Relaxed structures from a DFT study of MoF6 adsorbed on GaN(0001), with OH on three in four of the top Ga atoms and H2O on the rest

They can include metastable forms and reference structures, such as a clean host or a free molecule. Learned potentials proposed many of the starting structures, and made any amorphous part.

A slab (F6Ga48H24MoN48O12), relaxed in r2SCAN+rVV10 with the first 57 atoms held:
139
Lattice="11.0056 0 0 -5.5028 9.5311 0 0 0 33" pbc="T T F"
H 1.828 0.011 5
H -0.904 1.588 5.001
H 1.827 3.166 5.001
H 7.331 3.188 5
H 4.599 4.765 5.001
H 7.33 6.343 5
H 1.828 6.365 5.001
H -0.904 7.942 5.001
H 1.827 9.52 5.001
N 7.339 0.003 6.021
N 4.586 1.588 5.954
N 10.085 1.588 6.021
N 1.836 3.18 6.021
N 7.339 3.174 6.02
N -0.917 4.766 5.954
N 4.582 4.765 6.021
N -3.667 6.357 6.02
N 1.836 6.351 6.021
N -0.921 7.942 6.021
N 4.586 7.942 5.954
N -3.667 9.528 6.02
Ga 3.708 0.068 6.604
Ga 0.917 1.588 6.64
Ga 6.341 1.589 6.604
Ga 3.708 3.109 6.604
Ga -1.795 3.245 6.604
Ga 0.839 4.766 6.604
Ga 6.42 4.765 6.64
Ga -1.795 6.286 6.604
Ga 3.708 6.422 6.604
Ga 0.917 7.942 6.64
Ga 6.342 7.943 6.604
Ga 3.708 9.463 6.603
N 3.668 0 8.56
N 9.171 0 8.56
N 0.917 1.589 8.56
N 6.42 1.589 8.56
N -1.834 3.177 8.56
N 3.668 3.177 8.56
N 0.917 4.766 8.56
N 6.42 4.766 8.56
N -1.834 6.354 8.56
N 3.668 6.354 8.56
N -4.586 7.943 8.56
N 0.917 7.943 8.56
Ga 1.834 0 9.198
Ga 7.337 0 9.198
Ga -0.917 1.589 9.198
Ga 4.586 1.589 9.198
Ga 1.834 3.177 9.198
Ga 7.337 3.177 9.198
Ga -0.917 4.766 9.198
Ga 4.586 4.766 9.198
Ga -3.668 6.354 9.198
Ga 1.834 6.354 9.198
Ga -0.917 7.943 9.198
Ga 4.586 7.943 9.198
N 1.843 0.002 11.146
N -0.919 1.598 11.129
N 1.836 3.178 11.138
N 7.324 3.161 11.131
N -0.916 4.774 11.14
N 4.588 4.763 11.129
N -3.658 6.348 11.13
N 1.826 6.359 11.143
N 4.591 7.951 11.131
N 1.823 9.523 11.148
N 4.583 1.581 11.161
N -0.908 7.952 11.167
Ga 3.67 6.358 11.748
Ga 3.669 0.001 11.835
Ga 9.163 0.01 11.766
Ga 0.913 1.591 11.768
Ga 6.415 1.577 11.826
Ga 3.672 3.176 11.787
Ga 9.156 3.19 11.77
Ga 0.915 4.764 11.789
Ga 6.428 4.758 11.768
Ga -1.83 6.359 11.804
Ga -4.576 7.934 11.767
Ga 0.925 7.941 11.837
N 9.173 0.018 13.698
N 0.901 1.599 13.704
N 3.67 3.195 13.736
N 9.145 3.201 13.695
N 0.921 4.758 13.739
N 6.431 4.755 13.684
N 3.688 6.366 13.676
N -4.574 7.923 13.703
N 3.649 0.003 13.824
N 6.412 1.564 13.779
N -1.827 6.369 13.75
N 0.948 7.924 13.81
Ga 10.068 1.62 14.275
Ga 1.831 3.174 14.33
Ga 4.618 4.781 14.281
Ga 4.595 7.952 14.253
Ga 7.328 3.178 14.401
Ga -0.924 4.77 14.369
Ga 1.878 6.324 14.383
Ga 7.338 6.336 14.376
Ga -0.891 7.96 14.439
Ga -3.717 9.527 14.361
Ga 7.344 0.008 14.481
Ga 4.595 1.599 14.454
F 0.032 9.295 15.991
O 1.276 0.089 16.143
O 2.317 5.95 16.122
O 8.1 0.137 16.197
O -1 1.899 16.181
O 4.376 2.141 16.221
O 1.977 2.775 16.212
O 7.322 3.26 16.215
O -0.95 4.367 16.16
O 4.711 5.098 16.168
O 7.022 6.277 16.192
O -1.102 7.244 16.246
O 4.653 8.161 16.169
H -1.031 2.937 16.347
H 5.542 5.662 16.348
H 5.488 8.723 16.34
H 1.516 1.92 16.398
H 3.007 2.55 16.36
H 3.839 5.562 16.394
H 3.831 8.727 16.376
H 9.154 1.479 16.469
H 6.443 3.044 16.555
H 7.507 5.524 16.569
H -3.546 9.263 16.74
H 4.571 1.433 16.849
H -0.565 4.955 16.823
H 1.866 6.413 16.84
H 7.438 0.022 16.888
F -2.057 9.225 17.389
F 1.285 7.841 17.65
Mo -0.601 8.012 17.756
F -0.248 6.227 18.314
F 5.518 0.088 18.521
F -1.67 7.798 19.233

A slab (F6Ga48H24MoN48O12), relaxed in r2SCAN+rVV10 with the first 57 atoms held:
139
Lattice="11.0056 0 0 -5.5028 9.5311 0 0 0 33" pbc="T T F"
H 1.828 0.011 5
H -0.904 1.588 5.001
H 1.827 3.166 5.001
H 7.331 3.188 5
H 4.599 4.765 5.001
H 7.33 6.343 5
H 1.828 6.365 5.001
H -0.904 7.942 5.001
H 1.827 9.52 5.001
N 7.339 0.003 6.021
N 4.586 1.588 5.954
N 10.085 1.588 6.021
N 1.836 3.18 6.021
N 7.339 3.174 6.02
N -0.917 4.766 5.954
N 4.582 4.765 6.021
N -3.667 6.357 6.02
N 1.836 6.351 6.021
N -0.921 7.942 6.021
N 4.586 7.942 5.954
N -3.667 9.528 6.02
Ga 3.708 0.068 6.604
Ga 0.917 1.588 6.64
Ga 6.341 1.589 6.604
Ga 3.708 3.109 6.604
Ga -1.795 3.245 6.604
Ga 0.839 4.766 6.604
Ga 6.42 4.765 6.64
Ga -1.795 6.286 6.604
Ga 3.708 6.422 6.604
Ga 0.917 7.942 6.64
Ga 6.342 7.943 6.604
Ga 3.708 9.463 6.603
N 3.668 0 8.56
N 9.171 0 8.56
N 0.917 1.589 8.56
N 6.42 1.589 8.56
N -1.834 3.177 8.56
N 3.668 3.177 8.56
N 0.917 4.766 8.56
N 6.42 4.766 8.56
N -1.834 6.354 8.56
N 3.668 6.354 8.56
N -4.586 7.943 8.56
N 0.917 7.943 8.56
Ga 1.834 0 9.198
Ga 7.337 0 9.198
Ga -0.917 1.589 9.198
Ga 4.586 1.589 9.198
Ga 1.834 3.177 9.198
Ga 7.337 3.177 9.198
Ga -0.917 4.766 9.198
Ga 4.586 4.766 9.198
Ga -3.668 6.354 9.198
Ga 1.834 6.354 9.198
Ga -0.917 7.943 9.198
Ga 4.586 7.943 9.198
N -0.914 1.603 11.133
N 4.59 1.589 11.141
N 1.827 3.182 11.145
N 7.339 3.167 11.139
N 4.585 4.775 11.132
N -3.66 6.348 11.136
N 4.582 7.95 11.13
N -3.663 9.529 11.126
N 1.829 9.513 11.142
N -0.92 4.779 11.166
N 1.821 6.346 11.153
N -0.908 7.939 11.151
Ga 9.172 0.016 11.77
Ga 0.92 1.577 11.774
Ga 6.426 1.571 11.786
Ga -1.831 3.187 11.799
Ga 3.67 3.181 11.758
Ga 0.908 4.763 11.829
Ga 6.423 4.761 11.761
Ga -1.836 6.371 11.832
Ga 3.658 6.368 11.773
Ga -4.584 7.94 11.758
Ga 0.917 7.93 11.836
Ga -1.831 9.526 11.789
N 3.676 0.007 13.716
N 9.19 0.031 13.697
N 0.932 1.564 13.699
N 6.436 1.56 13.741
N 3.675 3.195 13.703
N 6.415 4.744 13.693
N 3.669 6.381 13.711
N 6.418 7.938 13.683
N -1.841 3.197 13.75
N 0.907 4.737 13.816
N -1.862 6.397 13.799
N 0.934 7.917 13.789
Ga 4.588 1.59 14.318
Ga 1.845 3.133 14.306
Ga 7.329 3.168 14.308
Ga 4.585 4.783 14.276
Ga 4.599 7.97 14.273
Ga -0.892 1.608 14.372
Ga 7.293 6.352 14.361
Ga -3.654 9.509 14.357
Ga 1.874 9.506 14.395
Ga -0.939 4.817 14.456
Ga 1.841 6.338 14.471
Ga -0.887 7.973 14.496
F -0.216 6.246 15.923
O 6.804 6.073 16.11
O -0.506 1.69 16.154
O 4.591 1.859 16.177
O 2.154 2.774 16.177
O 6.95 3.026 16.221
O -1.635 4.376 16.231
O 4.555 4.931 16.177
O 2.443 6.205 16.215
O 4.678 8.233 16.196
O -0.841 8.768 16.182
O -3.807 9.329 16.18
O 2.336 9.468 16.18
H 3.067 2.369 16.359
H 6.027 2.646 16.399
H 3.677 5.492 16.361
H 5.386 5.475 16.381
H 5.509 8.729 16.433
H 3.851 8.76 16.426
H 4.654 0.93 16.506
H 1.423 2.242 16.558
H -2.969 9.024 16.558
H 9.734 1.869 16.709
H 1.627 9.147 16.749
H 7.142 3.799 16.787
H 1.761 5.92 16.837
H -3.717 6.551 16.793
H -0.681 8.12 16.877
F 0.545 4.368 17.373
F -2.118 6.803 17.541
Mo -1.122 5.187 17.724
F 8.126 4.696 18.298
F 0.043 6.495 18.431
F -0.849 4.236 19.279

A slab (F6Ga48H24MoN48O12), relaxed in r2SCAN+rVV10 with the first 57 atoms held:
139
Lattice="11.0056 0 0 -5.5028 9.5311 0 0 0 33" pbc="T T F"
H 1.828 0.011 5
H -0.904 1.588 5.001
H 1.827 3.166 5.001
H 7.331 3.188 5
H 4.599 4.765 5.001
H 7.33 6.343 5
H 1.828 6.365 5.001
H -0.904 7.942 5.001
H 1.827 9.52 5.001
N 7.339 0.003 6.021
N 4.586 1.588 5.954
N 10.085 1.588 6.021
N 1.836 3.18 6.021
N 7.339 3.174 6.02
N -0.917 4.766 5.954
N 4.582 4.765 6.021
N -3.667 6.357 6.02
N 1.836 6.351 6.021
N -0.921 7.942 6.021
N 4.586 7.942 5.954
N -3.667 9.528 6.02
Ga 3.708 0.068 6.604
Ga 0.917 1.588 6.64
Ga 6.341 1.589 6.604
Ga 3.708 3.109 6.604
Ga -1.795 3.245 6.604
Ga 0.839 4.766 6.604
Ga 6.42 4.765 6.64
Ga -1.795 6.286 6.604
Ga 3.708 6.422 6.604
Ga 0.917 7.942 6.64
Ga 6.342 7.943 6.604
Ga 3.708 9.463 6.603
N 3.668 0 8.56
N 9.171 0 8.56
N 0.917 1.589 8.56
N 6.42 1.589 8.56
N -1.834 3.177 8.56
N 3.668 3.177 8.56
N 0.917 4.766 8.56
N 6.42 4.766 8.56
N -1.834 6.354 8.56
N 3.668 6.354 8.56
N -4.586 7.943 8.56
N 0.917 7.943 8.56
Ga 1.834 0 9.198
Ga 7.337 0 9.198
Ga -0.917 1.589 9.198
Ga 4.586 1.589 9.198
Ga 1.834 3.177 9.198
Ga 7.337 3.177 9.198
Ga -0.917 4.766 9.198
Ga 4.586 4.766 9.198
Ga -3.668 6.354 9.198
Ga 1.834 6.354 9.198
Ga -0.917 7.943 9.198
Ga 4.586 7.943 9.198
N -0.914 1.583 11.128
N 4.576 1.603 11.138
N 1.835 3.182 11.147
N 7.336 3.173 11.134
N -0.916 4.768 11.144
N 4.585 4.781 11.148
N -3.656 6.346 11.135
N -0.902 7.942 11.142
N 4.578 7.943 11.143
N -3.666 9.524 11.126
N 1.828 9.526 11.145
N 1.828 6.351 11.164
Ga 3.676 0 11.771
Ga 9.167 0.004 11.793
Ga 0.919 1.58 11.76
Ga 6.407 1.586 11.778
Ga -1.828 3.172 11.771
Ga 3.672 3.194 11.796
Ga 0.904 4.76 11.811
Ga 6.425 4.764 11.777
Ga -1.822 6.36 11.802
Ga 3.662 6.367 11.816
Ga 0.92 7.943 11.827
Ga 6.419 7.93 11.761
N 3.675 0.006 13.697
N 9.164 0.01 13.734
N 0.929 1.566 13.685
N 6.386 1.591 13.718
N 9.175 3.156 13.698
N 6.432 4.758 13.712
N -1.809 6.365 13.748
N 6.427 7.92 13.689
N 3.672 3.223 13.757
N 0.886 4.73 13.783
N 3.658 6.381 13.784
N 0.93 7.94 13.787
Ga 1.836 3.149 14.327
Ga 7.337 3.158 14.284
Ga -3.647 6.356 14.35
Ga -3.659 9.511 14.267
Ga 7.331 0.022 14.386
Ga -0.905 1.584 14.371
Ga 4.564 1.597 14.379
Ga -0.958 4.749 14.409
Ga 4.604 4.798 14.378
Ga 1.803 6.308 14.437
Ga -0.913 7.963 14.426
Ga 4.607 7.971 14.376
F 2.58 5.354 16.038
F 0.647 6.528 16.055
O 7.228 0.44 16.172
O -0.593 1.666 16.186
O 4.209 1.749 16.177
O 1.856 2.716 16.194
O 7.517 2.956 16.185
O -1.465 4.59 16.182
O 5.152 4.865 16.202
O 7.243 6.196 16.192
O 4.994 8.241 16.155
O -1.313 8.35 16.192
O -3.634 9.264 16.18
H 7.487 1.954 16.393
H 1.031 2.189 16.411
H 2.737 2.225 16.386
H 8.397 3.377 16.416
H 6.048 5.409 16.352
H -4.426 8.7 16.416
H -2.737 8.787 16.38
H 10.318 0.766 16.536
H -2.954 5.746 16.503
H 4.48 0.944 16.641
H -0.739 4.509 16.818
H 4.303 7.943 16.765
H 1.999 9.268 16.777
H 4.501 5.003 16.918
H -0.836 7.833 16.856
F 2.647 7.643 17.198
O 0.764 4.644 17.862
Mo 1.692 6.036 17.875
F 3.426 5.32 18.224
F 0.309 7.265 18.272
F 1.89 6.279 19.689

A slab (Ga48H24N48O12), relaxed in r2SCAN+rVV10 with the first 57 atoms held:
132
Lattice="11.0056 0 0 -5.5028 9.5311 0 0 0 29" pbc="T T F"
H 1.828 0.011 5
H -0.904 1.588 5.001
H 1.827 3.166 5.001
H 7.331 3.188 5
H 4.599 4.765 5.001
H 7.33 6.343 5
H 1.828 6.365 5.001
H -0.904 7.942 5.001
H 1.827 9.52 5.001
N 7.339 0.003 6.021
N 4.586 1.588 5.954
N 10.085 1.588 6.021
N 1.836 3.18 6.021
N 7.339 3.174 6.02
N -0.917 4.766 5.954
N 4.582 4.765 6.021
N -3.667 6.357 6.02
N 1.836 6.351 6.021
N -0.921 7.942 6.021
N 4.586 7.942 5.954
N -3.667 9.528 6.02
Ga 3.708 0.068 6.604
Ga 0.917 1.588 6.64
Ga 6.341 1.589 6.604
Ga 3.708 3.109 6.604
Ga -1.795 3.245 6.604
Ga 0.839 4.766 6.604
Ga 6.42 4.765 6.64
Ga -1.795 6.286 6.604
Ga 3.708 6.422 6.604
Ga 0.917 7.942 6.64
Ga 6.342 7.943 6.604
Ga 3.708 9.463 6.603
N 3.668 0 8.56
N 9.171 0 8.56
N 0.917 1.589 8.56
N 6.42 1.589 8.56
N -1.834 3.177 8.56
N 3.668 3.177 8.56
N 0.917 4.766 8.56
N 6.42 4.766 8.56
N -1.834 6.354 8.56
N 3.668 6.354 8.56
N -4.586 7.943 8.56
N 0.917 7.943 8.56
Ga 1.834 0 9.198
Ga 7.337 0 9.198
Ga -0.917 1.589 9.198
Ga 4.586 1.589 9.198
Ga 1.834 3.177 9.198
Ga 7.337 3.177 9.198
Ga -0.917 4.766 9.198
Ga 4.586 4.766 9.198
Ga -3.668 6.354 9.198
Ga 1.834 6.354 9.198
Ga -0.917 7.943 9.198
Ga 4.586 7.943 9.198
N 1.83 0.003 11.14
N -0.915 1.599 11.136
N 4.584 1.589 11.139
N 1.836 3.169 11.143
N 7.331 3.17 11.132
N -0.906 4.779 11.148
N 4.588 4.769 11.139
N -3.659 6.343 11.143
N 1.829 6.356 11.142
N 4.591 7.952 11.138
N 1.829 9.515 11.137
N -0.922 7.944 11.152
Ga 3.663 0.007 11.799
Ga 9.167 0.013 11.764
Ga 0.915 1.588 11.8
Ga 6.417 1.574 11.783
Ga -1.838 3.195 11.768
Ga 3.671 3.175 11.788
Ga 0.931 4.759 11.804
Ga 6.425 4.757 11.784
Ga -1.829 6.356 11.822
Ga 3.666 6.364 11.763
Ga -4.573 7.935 11.775
Ga 0.906 7.935 11.813
N 3.646 0.025 13.737
N 9.172 0.024 13.711
N 6.422 1.554 13.715
N -1.846 3.209 13.697
N 3.682 3.191 13.734
N 6.423 4.742 13.725
N 0.959 4.752 13.748
N 3.68 6.383 13.707
N -4.571 7.92 13.716
N 0.895 1.581 13.75
N -1.832 6.35 13.789
N 0.901 7.928 13.761
Ga 10.064 1.626 14.306
Ga 4.591 4.779 14.283
Ga 4.602 7.967 14.266
Ga 4.596 1.597 14.385
Ga 7.333 3.148 14.354
Ga 1.853 3.151 14.427
Ga -0.882 4.761 14.373
Ga 7.334 6.333 14.397
Ga 1.844 6.355 14.39
Ga -0.942 7.965 14.432
Ga -3.678 9.524 14.377
Ga 1.833 9.516 14.375
O 4.841 1.579 16.208
O 9.864 1.952 16.219
O 2.087 2.911 16.218
O 7.45 2.928 16.179
O -0.765 4.46 16.194
O 4.621 5.067 16.202
O 2.115 6.194 16.207
O 6.939 6.271 16.206
O -1.133 8.063 16.239
O 4.688 8.272 16.189
O 2.199 9.286 16.178
O -4.016 9.453 16.209
H -0.83 2.934 16.348
H 8.872 2.1 16.365
H 5.469 5.596 16.401
H 5.569 8.772 16.371
H 1.688 2.081 16.513
H 6.605 2.555 16.487
H 3.787 5.552 16.457
H 3.889 8.795 16.457
H -0.96 8.975 16.521
H 4.088 2.037 16.615
H 0.032 4.856 16.575
H 1.952 7.049 16.628
H -3.378 8.85 16.62
H 7.607 5.79 16.712
H 7.044 0.135 16.77

A slab (Ga48H24N48O12), relaxed in r2SCAN+rVV10 with the first 57 atoms held:
132
Lattice="11.0056 0 0 -5.5028 9.5311 0 0 0 29" pbc="T T F"
H 1.828 0.011 5
H -0.904 1.588 5.001
H 1.827 3.166 5.001
H 7.331 3.188 5
H 4.599 4.765 5.001
H 7.33 6.343 5
H 1.828 6.365 5.001
H -0.904 7.942 5.001
H 1.827 9.52 5.001
N 7.339 0.003 6.021
N 4.586 1.588 5.954
N 10.085 1.588 6.021
N 1.836 3.18 6.021
N 7.339 3.174 6.02
N -0.917 4.766 5.954
N 4.582 4.765 6.021
N -3.667 6.357 6.02
N 1.836 6.351 6.021
N -0.921 7.942 6.021
N 4.586 7.942 5.954
N -3.667 9.528 6.02
Ga 3.708 0.068 6.604
Ga 0.917 1.588 6.64
Ga 6.341 1.589 6.604
Ga 3.708 3.109 6.604
Ga -1.795 3.245 6.604
Ga 0.839 4.766 6.604
Ga 6.42 4.765 6.64
Ga -1.795 6.286 6.604
Ga 3.708 6.422 6.604
Ga 0.917 7.942 6.64
Ga 6.342 7.943 6.604
Ga 3.708 9.463 6.603
N 3.668 0 8.56
N 9.171 0 8.56
N 0.917 1.589 8.56
N 6.42 1.589 8.56
N -1.834 3.177 8.56
N 3.668 3.177 8.56
N 0.917 4.766 8.56
N 6.42 4.766 8.56
N -1.834 6.354 8.56
N 3.668 6.354 8.56
N -4.586 7.943 8.56
N 0.917 7.943 8.56
Ga 1.834 0 9.198
Ga 7.337 0 9.198
Ga -0.917 1.589 9.198
Ga 4.586 1.589 9.198
Ga 1.834 3.177 9.198
Ga 7.337 3.177 9.198
Ga -0.917 4.766 9.198
Ga 4.586 4.766 9.198
Ga -3.668 6.354 9.198
Ga 1.834 6.354 9.198
Ga -0.917 7.943 9.198
Ga 4.586 7.943 9.198
N 4.586 1.6 11.143
N 10.088 1.587 11.138
N 1.836 3.179 11.149
N 7.334 3.168 11.136
N -0.913 4.764 11.141
N 4.585 4.776 11.138
N 7.34 6.34 11.133
N -0.906 7.947 11.138
N 4.581 7.95 11.139
N -3.668 9.529 11.133
N 1.827 6.356 11.15
N 1.834 9.525 11.153
Ga 3.676 0.006 11.77
Ga 9.171 0.004 11.81
Ga 0.913 1.585 11.771
Ga 6.418 1.583 11.806
Ga 3.677 3.191 11.794
Ga 9.168 3.176 11.787
Ga 6.418 4.749 11.783
Ga 0.913 4.768 11.801
Ga -1.826 6.357 11.769
Ga 3.665 6.366 11.795
Ga 0.919 7.943 11.823
Ga 6.417 7.93 11.755
N 3.669 0.012 13.706
N 0.925 1.573 13.713
N 6.403 1.578 13.748
N 3.679 3.215 13.75
N 9.169 3.173 13.717
N 6.423 4.743 13.715
N -1.828 6.361 13.708
N 3.663 6.385 13.728
N 6.432 7.918 13.694
N 9.18 0.011 13.765
N 0.906 4.752 13.77
N 0.907 7.935 13.779
Ga 1.845 3.165 14.303
Ga 7.342 6.327 14.267
Ga -3.661 9.514 14.269
Ga 7.331 0.003 14.425
Ga -0.915 1.603 14.386
Ga 4.577 1.603 14.381
Ga 7.335 3.153 14.406
Ga -0.945 4.761 14.361
Ga 4.604 4.809 14.396
Ga 1.845 6.347 14.411
Ga -0.935 7.958 14.373
Ga 4.596 7.95 14.382
O 7.303 0.218 16.233
O 4.173 1.689 16.179
O -0.537 1.86 16.176
O 1.913 2.868 16.221
O 7.419 3.209 16.217
O -1.162 4.99 16.199
O 4.816 5.136 16.188
O 7.453 6.039 16.203
O 2.025 6.288 16.232
O -1.33 8.127 16.179
O 4.954 8.107 16.197
O -3.733 9.238 16.19
H 2.769 2.322 16.395
H -2.659 5.564 16.352
H -4.605 8.717 16.362
H -2.916 8.7 16.41
H 1.091 2.356 16.462
H 6.729 5.429 16.477
H 7.167 2.351 16.587
H -1.23 4.111 16.604
H 3.947 5.27 16.598
H 1.283 5.833 16.649
H 4.889 7.219 16.582
H 4.449 0.895 16.655
H -1.056 7.362 16.697
H 1.992 8.927 16.699
H 9.836 1.431 16.762
